DFT results

At the PET-MAD-S 1.6+D3(BJ) (machine-learned potential) level, In₂AlGaSSe₃ [No. 156] (uniaxial [11̄00] strain of +1.6%, laterally clamped) shows an energy relative to the unstrained cell of 1.687 meV/atom and a uniaxial stress, positive in tension of 1.280 GPa.
At the HSE level, Pb₂TiRuO₆ [No. 87] shows a computed band gap of 0.00 eV.
At the GGA-PBEsol level, Zn6SeTe5 [P3m1] shows a volume of 26.9 Å³ per atom.
At the SevenNet-l3i5 (machine-learned potential) level, BaSrRu₂O₆ [No. 44] ((001)-plane biaxial strain: -2%) shows a volume of 12.8 Å³ per atom.
According to r²SCAN, TmNiAs [No. 216] (at the lattice parameters of TmNiSb) has a computed band gap of 0.00 eV.
At the GGA-PBEsol level, Ga₆P₃AsSb₂ [No. 6] shows a lattice constant a of 6.990 Å, a lattice constant b of 4.032 Å, a lattice constant c of 9.864 Å, a density of 4.957 g/cm³, a mean distance to the nearest neighbour of 2.413 Å and a β of the conventional cell of 90.09 °.
At the GGA-PBE level, manganese sulfide (MnS) [No. 36] (uniaxially strained by -0.75% along [100]) shows a largest spin moment on one atom of 4.034 μB, an energy relative to the unstrained cell of 0.219 meV/atom and a uniaxial stress, positive in tension of -0.398 GPa. Experimentally, unstrained MnS (α, Fm-3m) has an ordered moment of 5 μB (for Mn, 4.2 K).
According to PET-MAD-S 1.6 (machine-learned potential), In₂Ga₂Sb₃As [No. 25] has a bulk modulus of 48 GPa.
At the LDA level, bismuth selenobromide (BiSeBr) [No. 62] (uniaxially strained by -0.8% along [100]) shows a volume of 28.4 Å³ per atom.
At the GGA-PBE level, zinc-blende GaSb [F-43m] (-3% biaxial strain in the (111) plane) shows a volume of 28.6 Å³ per atom.
At the HSE level, NaLi₂Bi₃S₆ [No. 12] ((010)-plane biaxial strain: -1.5%) shows a computed band gap of 2.02 eV.
At the MACE-MPA-0 (machine-learned potential) level, AlInO3 [P63/mmc] shows a formation energy of -2.43 eV per atom.
At the PET-OMat-S (machine-learned potential) level, Sr2VNbO6 [P4/mmm] (remark: without LO-TO splitting) shows a highest zone-center phonon frequency of 762 cm⁻¹.
According to LAK, TaHfSe₄ [No. 187] (at the lattice parameters of TaMoSe₄) has a density of states within about 0.2 eV of the Fermi level of 0.409 states/eV per atom.
According to GGA-PBEsol, GeSi₃ [No. 115] ((100)-plane biaxial strain: +1.2%) has a lowest optical phonon at the zone centre (negative if imaginary) of 118.5 cm⁻¹.
At the MACE-MPA-0 (machine-learned potential) level, Ca₃GeSe₄ [No. 47] shows a shear modulus (Hill average) of 31.78 GPa, a Young's modulus (Hill average) of 78.74 GPa, a Poisson's ratio (Hill average) of 0.239, a longitudinal speed of sound in a polycrystal of 4.761 km/s, a transverse speed of sound in a polycrystal of 2.788 km/s and an elastic Debye temperature of 311.4 K.